crystal & case & functional & remark & result \\
\hline
methylated amorphous SiO2 (a model of SiOCH), with 2.8 Si-CH3 and 1.4 OH per nm² & trichloro(propyl)silane adsorbed, 1.45 nm² cell & transition-state theory on HSE06-D3(BJ)//r2SCAN+rVV10 & not checked against measurements; one patch of a glass that a learned potential made; the slab may have a lower form & activation energy for molecular desorption from the Arrhenius equation at 250 °C 0.70 eV; log10(k_des/s⁻¹) for molecular desorption at 150 °C 9.1; log10(k_des/s⁻¹) for molecular desorption at 250 °C 10.7; log10(k_des/s⁻¹) for molecular desorption at 350 °C 11.7; log10(k_des/s⁻¹) for molecular desorption at 450 °C 12.5 \\
amorphous Si3N4 with surface densities of 4.3 NH2 and 4.3 NH per nm² & bis(acetylacetonato)dioxomolybdenum adsorbed on a full inhibitor layer of acetic acid (bound by AcOH + NH2* → C2H3O2* + NH3; 4.3 per nm²), 1.16 nm² cell & transition-state theory on optB88-vdW//r2SCAN+rVV10 & not checked against measurements; one patch of a glass that a learned potential made; the slab has a lower form; with estimated vibrations & activation energy for molecular desorption from the Arrhenius equation at 250 °C 1.14 eV; log10(k_des/s⁻¹) for molecular desorption at 150 °C 4.9; log10(k_des/s⁻¹) for molecular desorption at 250 °C 7.5; log10(k_des/s⁻¹) for molecular desorption at 350 °C 9.3 \\